First-principles data

compound & system & method & remark & shortest bond from adsorbate Mg to surface F [Å] & largest change in Mg-C bond length on adsorption [Å] & largest change in C-C bond length on adsorption [Å] \\
\hline
MgCp2 adsorbed on fluorinated rutile TiO2(110), with 5.2 terminal F and 5.2 bridging F per nm² & coverage 0.87 per nm², intact & r2SCAN+rVV10 & partly dissociated, with a bond stretched by over 18%; the gap nearly closes, so it's sensitive to the cell and method; the surface is metastable, as it has a lower form & 1.96 & 1.527 & -0.052 \\